Computed values

Task: estimate the r2SCAN+rVV10 result for a freestanding (0001)-oriented α-Al$_{2}$O$_{3}$ (corundum structure, R$\bar{3}$c) film 6 cation layers thick (clean slab, indexed to a 4.8 × 4.8 × 13.0 Å bulk cell) (remark: not checked against measurements; the k-mesh can miss a band edge).
Answer: mean electron affinity χ of the two faces, referenced to the bulk conduction band minimum -0.40 eV

Task: estimate the r2SCAN meta-GGA result for Nb (bcc) sigma-5 (210)[001] symmetric tilt boundary containing C (site of lowest segregation energy, one solute atom per 0.98 nm²).
Answer: shortest C-Nb distance from the solute 2.25 Å, net Bader charge of the C solute -1.80 e and atomic volume of the C solute (Voronoi) 10.8 Å^3

Q: What does LAK + Boltzmann transport with a constant mean free path give for hexagonal ZrRuAs (r2SCAN-relaxed structure) (remark: not checked against measurements)?
A: The Δρ$_{⊥}$/ρ$_{0}$ (orbital, averaged over three axes, Bλ = 100 T·nm) is 2.4 %, the Δρ$_{⊥}$/ρ$_{0}$ (orbital, averaged over three axes, Bλ = 1000 T·nm) is 53 %, the three-axis-averaged longitudinal orbital magnetoresistance at Bλ = 100 T·nm is 1.3 % and the three-axis-averaged longitudinal orbital magnetoresistance at Bλ = 1000 T·nm is 27 %.

Task: estimate the r2SCAN + Landauer transport result for the asymmetric 48° intergranular boundary ($\bar{1}$ 1 0 2)/($\bar{1}$ 1 0 0) in Ru (hcp) (remark: this method missed its lab check; may not be converged).
Answer: areal resistance 0.566 fΩ m², 1 − T̄ for electrons incident from the ($\bar{1}$ 1 0 2) grain (T̄ = mean transmission probability) 52.0 %, 1 − T̄ for electrons incident from the ($\bar{1}$ 1 0 0) grain (T̄ = mean transmission probability) 41.6 % and ballistic Landauer conductance per unit area 0.8267 ×10¹⁵ S/m²

Task: estimate the LAK result for Zr$_{2}$TlC (zirconium thallium carbide) (space group P6$_{3}$/mmc) (r2SCAN-relaxed structure).
Answer: mean Fermi velocity v$_{F}$ 6.80 ×10⁵ m/s

Task: estimate the r2SCAN+rVV10 result for the band of the symmetric Si-C stretch of CH3 bonded to Si (one mode per cell) at the reacting site after the step Si-H* + SiMe3(NMe2) → Si-SiMe3* + HNMe2 on Si0.5Ge0.5(100)-(2×1), with one H on each dimer atom (1.2 nm² cell) (remark: not checked against measurements; this method's intensities are noisy on Si and Ge, and weak ones by twofold or more; one random arrangement of the alloy; the product may have lower forms).
Answer: IR intensity per cell with the field normal to the surface 4.3 km/mol

Q: What does r2SCAN meta-GGA give for a Mo-on-Si antisite defect in Mo$_{5}$Si$_{3}$ (pentamolybdenum trisilicide) (space group I4/mcm) (the 8h Si site)?
A: The relaxation volume in a 192-site supercell is 5.4 Å^3, the separation between the defect atom and its nearest Mo neighbour is 2.50 Å, the off-center displacement of the Mo defect atom is 0.19 Å and the Bader charge of the Mo defect atom is 0.04 e.

Task: estimate the RPBE//r2SCAN+rVV10 result for the reaction H* + H* → H2(g) (recombinative desorption) at neighbouring atoms of two dimers in one row (Si-H and Si-H) on otherwise clean Si(001)-2×1, with one Ga atom just under the site (2.36 nm² cell) (remark: r2SCAN+rVV10 missed its lab check on barriers; a bare dimer is flat rather than buckled in some state).
Answer: activation energy E$_{a}$ 1.96 eV and barrier for the back reaction of the adsorbed products 0.10 eV

Q: What does r2SCAN meta-GGA give for an O atom (bonded to 1 In, 1 Ga and 2 Zn; 3.78 Å from the defect) at an O vacancy holding two H (charge +2; as one H on metal and a hydroxyl; the missing O was bonded to 3 Ga; nearest metals Ga at 1.8 Å, Ga at 2.4 Å, Ga at 2.8 Å, Ga at 2.9 Å and Ga at 3.1 Å) in amorphous InGaZnO_x (In/Ga/Zn molar ratio 1/4/1) (remark: such values missed their lab check; a learned potential made the glass)?
A: The C_Q(¹⁷O) is -2.97 MHz and the quadrupole asymmetry parameter η is 0.55.

Task: estimate the LAK on r2SCAN geometries result for an O atom (bonded to 1 In and 3 Zn; 3.06 Å from the defect) at an O vacancy holding one H (charge +1; as H on metal; the missing O was bonded to 3 In and 1 Zn; nearest metals Zn at 2.0 Å, In at 2.1 Å, In at 2.2 Å, In at 2.7 Å and Zn at 2.8 Å) in amorphous In-Zn mixed oxide with a molar In-to-Zn ratio of 1:3 (remark: such values missed their lab check; a learned potential made the glass; the sign means little, as η is near 1).
Answer: C_Q(¹⁷O) 2.78 MHz

Task: estimate the r2SCAN meta-GGA result for an In atom (bonded to 6 O; 2.42 Å from the defect) at interstitial H (charge +1; as a hydroxyl; nearest metals Zn at 2.4 Å, In at 2.4 Å, Zn at 2.5 Å, Zn at 2.7 Å and Zn at 2.7 Å) in amorphous In-Ga-Zn oxide (In:Ga:Zn = 1:3:2) (remark: not checked against measurements; a learned potential made the glass; without the cell's charged background, about 0.2 eV higher per unit of positive charge; with the core hole its sign may differ).
Answer: initial-state In 1s core-level shift (CLS) from the mean In binding energy in the defect-free film 0.05 eV and initial-state indium 1s core-electron binding energy minus that of the same atom without the defect 0.36 eV

Q: What does ωB97M-V//ωB97X-D3(BJ) give for the gas-phase dissociation GaMe2(O2CH)⁻ (rearranged) → GaMe2⁻ + O2CH (remark: not checked against measurements)?
A: The dissociation energy (T = 0 K) is 4.14 eV.

Q: What does HSE06 hybrid DFT give for Zn-site Cu neighboring a Zn vacancy in wurtzite zinc oxide (charge -1, spin 1, about Cs symmetry, nucleus: O with 1 Cu at 1.93 Å and 3 Zn at 1.96 to 2.00 Å, 1.93 Å from the atom with the most spin)?
A: The a$_{iso}$(¹⁷O) is -6.53 MHz, the uniaxial hyperfine constant b of the oxygen-17 nucleus (A∥ = a + 2b) is 3.84 MHz, the ¹⁷O quadrupole coupling constant is 0.76 MHz, the η is 0.72, the integrated spin magnetization in the atom's Voronoi volume is 0.084 electrons and the l = 0 projected spin population in the atom's PAW sphere is 0.002 electrons.

Q: What does scalar-relativistic CCSD(T) give for a pair of neutral S and Cr atoms in vacuum (lowest-energy state found, with respect to the isolated atoms) (remark: not checked against measurements)?
A: The potential energy of interaction with the atoms 1.8 Å apart is -2.053 eV and the potential energy of interaction with the atoms 2 Å apart is -3.059 eV.

Q: What does r2SCAN+rVV10 give for the reaction SiHCl* → Si* + HCl(g) (elimination from an adsorbed fragment; the group's Cl leaves with one of its own H atoms) bridging the two atoms of one dimer (Si and Si) on otherwise H-saturated Si(001)(2×1) (A = 2.36 nm² per surface cell)?
A: The TS distance between the Cl and H atoms that become bonded is 1.45 Å, the TS bond length of the Si–Cl bond that is cleaved is 2.63 Å, the TS bond length of the Si–H bond that is cleaved is 1.79 Å and the lower bound on the imaginary mode frequency at the first-order saddle point is 419 cm-1.

Task: estimate the r2SCAN+rVV10 result for a surface Rh atom (bonded to 9 Rh, and to F of the adsorbate; level with the adsorbate-free surface's top heavy atom; one of 2 alike) beside intact adsorbed TaF5 on bare Rh(111) surface (coverage = 1.01/nm2).
Answer: length of the shortest rhodium–rhodium bond 2.65 Å, maximum bond distance r$_{max}$(Rh–Rh) 2.73 Å and Rh(surface)-F(adsorbate) bond distance 2.19 Å

Q: What does r2SCAN meta-GGA give for an O atom (bonded to 1 In and 2 Ga; 3.36 Å from the defect) at interstitial H (charge -1; as a hydroxyl; nearest metals Ga at 2.3 Å, In at 2.6 Å, Zn at 3.0 Å, Ga at 3.1 Å and In at 3.1 Å) in amorphous InGaZnO4 of low density (4.75 g/cm³) (remark: not checked against measurements; a learned potential made the glass; metals trap two of the electrons, and in HSE06 such forms are almost never as stable as charge +1; without the cell's charged background, about 0.2 eV higher per unit of positive charge; with the core hole its sign may differ)?
A: The initial-state O 1s core-level shift (CLS) from the mean O binding energy in the defect-free film is -0.16 eV and the initial-state oxygen 1s core-electron binding energy minus that of the same atom without the defect is -0.11 eV.

Task: estimate the rev-vdW-DF2 result for P2 adsorbed on the Si-terminated Mo$_{3}$Si(110) surface (remark: a bond is so stretched that an adsorbate may be little more than its pieces).
Answer: sum of net atomic Bader charges over the adsorbate -1.27 e, work function change upon adsorption at one adsorbate per 1.35 nm² 0.22 eV and wavenumber of the stiffest harmonic adsorbate mode 327 cm-1

Q: What does harmonic transition-state theory on rev-vdW-DF2 give for the reaction Al(CH3)ClF* → Al(CH3)Cl* + F* on Al/Rh-terminated RhAl(110) (remark: this method missed its lab check on barriers)?
A: The log₁₀ of the forward rate constant k$_{f}$ (s⁻¹) at 200 °C is 5.4, the log₁₀ of the forward rate constant k$_{f}$ (s⁻¹) at 300 °C is 6.8, the log₁₀ of the forward rate constant k$_{f}$ (s⁻¹) at 400 °C is 7.8, the base-10 logarithm of the per-site reverse rate constant in s⁻¹ at 300 °C and unit coverages is 11.5 and the log10 of the reactive sticking coefficient at 300 °C is 0.0.

Task: estimate the ωB97X-D3(BJ) result for the gas-phase ligand exchange TiCpCl3 + Al(CH3)3 → Ti(CH3)CpCl2 + Al(CH3)2Cl.
Answer: d(Ti-Cl) for the reacting bond of reactant 1 2.21 Å, first-reactant Mayer bond order for the Ti–Cl bond that undergoes reaction 1.14, Hirshfeld atomic charge on titanium in reactant 1 0.35 e, bond distance d(Al–C) (reactant 2, reacting bond) 1.96 Å, MBO(Al–C) for the reacting bond in the second reactant 1.05 and aluminum partial charge in reactant 2 (Hirshfeld scheme) 0.59 e

Q: What does transition-state theory on r2SCAN+rVV10 give for HfCl4 adsorbed on a full inhibitor layer of (dimethylamino)trimethylsilane (bound by SiMe3(NMe2) + H* → SiC3H9* + C2H7N; 3.4 per nm²) on a-TiO$_{2}$ (4.1 OH/nm²) (A = 1.46 nm² per cell) (remark: not checked against measurements; it binds more strongly between the inhibitors; one patch of a glass that a learned potential made; rates may be too high at low temperature; with estimated vibrations)?
A: The log10(k$_{des}$/s⁻¹) for molecular desorption at 150 °C is 12.6.

Q: What does DFT-LDA give for rutile TiO$_{2}$ with 1 Ti replaced by Be and 1 oxygen vacancy in a supercell of 12 formula units (minimum-energy configuration among those examined, no residual stress, sp. gr. P1, rutile parent-cell axes (a ≤ b)) (remark: not checked against measurements; the cell is polar, so this may be a frozen ferroelectric's response; undoped rutile TiO2 comes out much too soft; includes local shifts around the defects)?
A: The polarization estimated from nominal ionic charges is 11.4 μC/cm2.

Task: estimate the HSE06 hybrid DFT result for the C interstitial in tetragonal hafnium oxide (remark: a lower state may be missing; the host's gap may be too narrow; this method missed its lab check).
Answer: (4+/2+) level relative to the valence band maximum 3.64 eV, (4+/2+) level's depth below the conduction band minimum 2.68 eV, (2+/0) level relative to the valence band maximum 4.07 eV and (2+/0) level's depth below the conduction band minimum 2.24 eV

Task: estimate the ωB97M-V//ωB97X-D3(BJ) result for gaseous NiCp(allyl) (name: (allyl)(cyclopentadienyl)nickel).
Answer: cation relaxation energy (E$_{rearranged}$ − E$_{neutral}$ geometry) -0.26 eV